Task: estimate the HSE12s result for Nb3Mo3Ge2Si (P-62m).
Answer: cell volume per atom 15 Å³/atom

Q: What does PET-MAD-S 1.6 (machine-learned potential) give for CsInSe2 (C2/c)?
A: The cell volume per atom is 38 Å³/atom.

Q: What does HISS give for TiFePt2 (Fmmm)?
A: The calculated band gap is 0.0 eV.

Q: What does HSE06 give for Ag2TiSe3 (Imm2) (remark: doubtful: it includes the strain energy of another functional's geometry)?
A: The enthalpy of formation is -0.7 eV/atom.

Q: What does r2SCAN+D3(BJ)-ATM give for SrAgO2 (P4/mmm)?
A: The cell volume per atom is 15 Å³/atom.

Q: What does optB86b-vdW give for BiAsTe3 (P21/m)?
A: The direction-averaged hole mass m_h (harmonic mean) is 0.477 m_0.

Q: What does HSE06 give for Ba2AuSb (P4/mmm) (remark: doubtful: it includes the strain energy of another functional's geometry)?
A: The enthalpy of formation is -0.9 eV/atom.

Task: estimate the HSE06 result for TaSnSe2 (P-6m2).
Answer: C13 21.43 GPa, C33 162.3 GPa, C44 8.00 GPa and Poisson's ratio ν_H in the Hill approximation 0.322

Task: estimate the PBEsol+SOC result for chalcopyrite AgInTe2 (remark: doubtful: it includes the strain energy of another functional's geometry).
Answer: enthalpy of formation -0.2 eV/atom
In the lab, it shows a formation enthalpy of -0.3187 eV/atom.

Task: estimate the r2SCAN result for RbK3N4F2 (Cm) (at 5 GPa).
Answer: cell volume per atom 17 Å³/atom

Task: estimate the PBEsol result for Mg2BeP2 (P3m1).
Answer: cell volume per atom 17 Å³/atom

Task: estimate the HSE06+D3 result for GaSeI (C2/m).
Answer: cell volume per atom 34 Å³/atom

Q: What does PBEsol give for MgHg6Se5Te2 (R3m) (-1.6% (0001) biaxial strain)?
A: The frequency of the lowest Γ-point optical mode (negative values denote imaginary frequencies) is 13.19 cm-1.

Q: What does r2SCAN give for LaAuSb (P63mc)?
A: The D(E) averaged from about 0.2 eV below to about 0.2 eV above E_F is 0.457 states/eV per atom, the isotropically averaged Drude plasma energy is 2.629 eV, the Drude plasma frequency for light polarized in the basal plane is 1.607 eV, the c-axis Drude plasma frequency is 3.947 eV, the direction-averaged resistivity scaling figure of merit (ρ_0λ) is 30.08 10⁻¹⁶ Ω m² and the ρλ along the c-axis is 13.31 10⁻¹⁶ Ω m².

Task: estimate the r2SCAN result for Ba2CdB2O6 (C2/m) (+3% axial strain along [010] at fixed cross-section).
Answer: mean nearest-neighbour distance 1.721 Å, minimum first-shell distance around Ba 2.762 Å and maximum first-shell bond length around barium 2.923 Å

Task: estimate the HSE06+D3(BJ) result for 1T-TiSe2 (P-3m1) (+3.6% uniaxial strain along [11-20]).
Answer: D(E) averaged from about 0.2 eV below to about 0.2 eV above E_F 0.081 states/eV per atom

Q: What does MACE-MPA-0 (machine-learned potential) give for TiHfCN (I-4m2) (remark: without LO-TO splitting)?
A: The highest phonon wavenumber at q = 0 (without LO–TO splitting) is 663 cm-1.

Q: What does HISS give for Zn4SeS2Te (I-4)?
A: The calculated band gap is 3.0 eV.

Q: What does SCAN+rVV10 give for Pb2AlNbO6 (Pmm2)?
A: The cell volume per atom is 12 Å³/atom.

Q: What does MACE-MPA-0 (machine-learned potential) give for HfFeIrIn (F-43m)?
A: The frequency of the lowest Γ-point optical mode (negative values denote imaginary frequencies) is 131.9 cm-1.

Task: estimate the LDA result for KN3 (R-3m).
Answer: direction-averaged hole mass m_h (harmonic mean) 1.811 m_0

Q: What does HISS give for FeAsTe (P21/c) (-3% uniaxial strain along [010], other dimensions held)?
A: The calculated band gap is 1.8 eV.

Q: What does r2SCAN give for cubic Ca2Sn?
A: The cell volume per atom is 36 Å³/atom.

Q: What does WC give for BaCaLaNbO6 (I-4) (remark: doubtful)?
A: The electron effective mass is 1.75 m_0.

Task: estimate the PBEsol result for LaYS2 (P4/mmm).
Answer: C13 24.54 GPa, C33 240.2 GPa, C44 21.26 GPa, isotropically averaged Drude plasma energy 6.168 eV, Drude plasma frequency for light polarized in the basal plane 6.144 eV and c-axis Drude plasma frequency 6.215 eV

Q: What does HSE06+D3(BJ) give for NbWSSe3 (P3m1)?
A: The D(E) averaged from about 0.2 eV below to about 0.2 eV above E_F is 0.375 states/eV per atom, the VRH shear modulus G is 45.28 GPa, the VRH Young's modulus is 111.0 GPa, the C11 is 210.4 GPa, the C12 is 50.96 GPa and the C13 is 12.96 GPa.

Task: estimate the r2SCAN result for IrCu (R-3m).
Answer: density ρ 16.22 g/cm3, mean nearest-neighbour distance 2.616 Å, unit-cell parameter a 2.677 Å, c-axis lattice parameter 12.66 Å and average distance from the Ir site to its 12 nearest neighbors 2.646 Å

Q: What does AM05 give for TiWCu (P4/nmm) (+3.6% (110) biaxial strain)?
A: The cell volume per atom is 15 Å³/atom.

Q: What does HSE06 give for Sn2Si2CGe3 (Amm2) (remark: without LO-TO splitting)?
A: The highest phonon wavenumber at q = 0 (without LO–TO splitting) is 543 cm-1.

Task: estimate the r2SCAN result for Pb3SnTe4 (R-3m).
Answer: unit-cell parameter a 4.590 Å, c-axis lattice parameter 45.03 Å, density ρ 7.582 g/cm3 and mean nearest-neighbour distance 3.238 Å

Task: estimate the LDA result for chalcopyrite CdGeP2 (I-42d).
Answer: frequency of the lowest Γ-point optical mode (negative values denote imaginary frequencies) 61.83 cm-1

Task: estimate the MS0 result for Sb4AsPS4 (Cm) (remark: doubtful: it includes the strain energy of another functional's geometry).
Answer: enthalpy of formation -0.1 eV/atom